Calculated properties

Calculations on Mo (bcc) sigma-5 (310)[001] symmetric tilt boundary containing N (area per solute atom of 0.78 nm²) with DFT (PBEsol) (remark: only its sign in r2SCAN was checked against measurements) yield a Rice-Wang change in the work of separation per solute atom (negative if embrittling) (solute at its most stable site on either fracture surface) of -0.85 eV.
With DFT (PBEsol), we obtain for Ti at the coincidence interface of Cu(111) with Ti(0001) (area per solute 0.66 nm², surface cell ratio 4:3, relative rotation 30°, residual Ti strain -0.6% / -0.6%) (remark: the same calculation in r2SCAN missed its lab check; an idealized interface, with no sites tried inside the Ti; the conductor would break within itself first) a Rice-Wang change in the work of separation per solute atom (negative if embrittling) (solute on the Ti fracture surface) of 0.78 eV.
Calculations on As substituting for Si at the coincidence interface of Si-terminated CoSi2(111) with Ta-terminated WC-type TaN(0001) (one solute atom per 0.86 nm², matched at 7:12 surface cells, rotated by 10.9°, TaN strained by -2.2% and -2.2%) with RPBE (remark: the same calculation in r2SCAN missed its lab check; an idealized interface, with no sites tried inside the TaN; the conductor would break within itself first) yield a Rice-Wang change in the work of separation per solute atom (negative if embrittling) (solute on the CoSi2 fracture surface) of -1.02 eV.
With DFT (PBEsol), we obtain for oxygen interstitial at the coincident-site interface joining RuAl(110) to the Ti-terminated TiN(111) face (Γ = 1/1.64 atoms/nm², 13:21 interface supercell, twisted by 11.3°, TiN lattice strained 1.7% and -1.2%) (remark: the same calculation in r2SCAN missed its lab check; an idealized interface, with no sites tried inside the TiN; the conductor would break within itself first) a Rice-Wang change in the work of separation per solute atom (negative if embrittling) (solute on the RuAl fracture surface) of -0.08 eV.
Calculations on an interstitial F solute at the [001] Σ5 (210) symmetric tilt grain boundary in C1 NiSi₂ (area per solute atom of 1.30 nm²) with DFT (PBEsol) (remark: not checked against measurements; the cut leaves faces that lie above the crystal's plain ones) yield a Rice-Wang change in the work of separation per solute atom (negative if embrittling) (solute left where the cleavage finds it) of -1.62 eV.
Calculations on F solute at the Σ5(310)[001] STGB in fcc Ir (area per solute atom of 0.94 nm²) with DFT (PBEsol) (remark: only its sign in r2SCAN was checked against measurements; a lower, rearranged form isn't counted) yield a Rice-Wang change in the work of separation per solute atom (negative if embrittling) (solute left where the cleavage finds it) of -2.37 eV.
With RPBE, we obtain for the Mo atom at the [11̄00]-axis symmetric tilt grain boundary on the (112̄2) plane of hcp Ru (area per solute atom of 0.95 nm²) (remark: only its sign in r2SCAN was checked against measurements) a Rice-Wang change in the work of separation per solute atom (negative if embrittling) (solute at its most stable site on either fracture surface) of -0.12 eV.
Calculations on C at the coincidence interface of Ru(0001) with Si-terminated 3C-SiC(111) (one solute atom per 0.76 nm², matched at 4:3 surface cells, rotated by 30°, SiC strained by 1.4% and 1.4%) with DFT (r2SCAN) (remark: this method missed its lab check; an idealized interface, with no sites tried inside the SiC; includes a transfer of charge that parted faces wouldn't have) yield a Rice-Wang change in the work of separation per solute atom (negative if embrittling) (solute on the SiC fracture surface) of -0.27 eV and a change in the work of separation per area (solute on the SiC fracture surface) of -0.06 J/m².
With DFT (r2SCAN), we obtain for Zr at the coincidence-lattice interface between Cu(111) and Si-terminated 3C-SiC(111) (Γ = 1/0.72 atoms/nm², 13:9 interface supercell, twisted by 13.9°, SiC lattice strained -1.4% and -1.4%) (remark: this method missed its lab check; an idealized interface, with no sites tried inside the SiC; the conductor would break within itself first; includes a transfer of charge that parted faces wouldn't have) a Rice-Wang change in the work of separation per solute atom (negative if embrittling) (solute on the SiC fracture surface) of 0.44 eV and a change in the work of separation per area (solute on the SiC fracture surface) of 0.10 J/m².
Calculations on Ni-site Cl at the commensurate NiAl(110)/TaN(0001) heterointerface, with TaN in the WC structure type and Ta-terminated (Γ = 1/1.51 atoms/nm², 13:20 interface supercell, twisted by 16.1°, TaN lattice strained 1.5% and -0.6%) with DFT (r2SCAN) (remark: this method missed its lab check; an idealized interface, with no sites tried inside the TaN; the host has moments that may be an artifact; the conductor would break within itself first) yield a Rice-Wang change in the work of separation per solute atom (negative if embrittling) (solute on the TaN fracture surface) of -4.89 eV and a change in the work of separation per area (solute on the TaN fracture surface) of -0.52 J/m².
Calculations on interfacial S in the Rh(111)/bcc-Ta(110) coincidence-lattice supercell (area per solute 0.75 nm², surface cell ratio 6:5, relative rotation 19.5°, residual Ta strain -0.4% / -2.4%) with DFT (r2SCAN) (remark: this method missed its lab check; an idealized interface, with no sites tried inside the Ta; the host has moments that may be an artifact; the conductor would break within itself first) yield a Rice-Wang change in the work of separation per solute atom (negative if embrittling) (solute on the Ta fracture surface) of -3.67 eV and a change in the work of separation per area (solute on the Ta fracture surface) of -0.78 J/m².
Calculations on Si substituting for Al at the coincidence interface of NiAl(110) with Si-terminated 3C-SiC(111) (Γ = 1/1.16 atoms/nm², 10:14 interface supercell, twisted by 10.9°, SiC lattice strained 1.4% and -0.6%) with DFT (r2SCAN) (remark: this method missed its lab check; an idealized interface, with no sites tried inside the SiC; includes a transfer of charge that parted faces wouldn't have) yield a Rice-Wang change in the work of separation per solute atom (negative if embrittling) (solute on the SiC fracture surface) of 1.70 eV and a change in the work of separation per area (solute on the SiC fracture surface) of 0.23 J/m².
Calculations on H solute at the Σ5(310)[001] STGB in fcc Cu (area per solute atom of 0.81 nm²) with DFT (PBEsol) (remark: only its sign in r2SCAN was checked against measurements) yield a Rice-Wang change in the work of separation per solute atom (negative if embrittling) (solute at its most stable site on either fracture surface) of -0.43 eV.
With DFT (r2SCAN), we obtain for boron at the coherent heterophase boundary joining the (111) plane of iridium to the (0001) plane of ruthenium (area per solute 0.77 nm², surface cell ratio 1:1, relative rotation 0°, residual Ru strain 0.5% / 0.5%) (remark: this method missed its lab check; an idealized interface, with no sites tried inside the Ru; the conductor would break within itself first) a Rice-Wang change in the work of separation per solute atom (negative if embrittling) (solute on the Ir fracture surface) of -1.11 eV and a change in the work of separation per area (solute on the Ir fracture surface) of -0.23 J/m².
Calculations on Cl at the Ta-terminated Cu(111)/B1-TaN(111) coincidence interface (Γ = 1/0.72 atoms/nm², 13:9 interface supercell, twisted by 13.9°, TaN lattice strained -2.3% and -2.3%) with DFT (r2SCAN) (remark: this method missed its lab check; an idealized interface, with no sites tried inside the TaN; the partner has distorted; the conductor would break within itself first) yield a Rice-Wang change in the work of separation per solute atom (negative if embrittling) (solute on the Cu fracture surface) of -3.31 eV and a change in the work of separation per area (solute on the Cu fracture surface) of -0.74 J/m².
Calculations on Mg on the Al sublattice at the Σ5 (210)[001] symmetric tilt GB of Cu3Au-type Al₃Sc (area per solute atom of 1.12 nm²) with DFT (PBEsol) (remark: not checked against measurements) yield a Rice-Wang change in the work of separation per solute atom (negative if embrittling) (solute at its most stable site on either fracture surface) of -0.43 eV.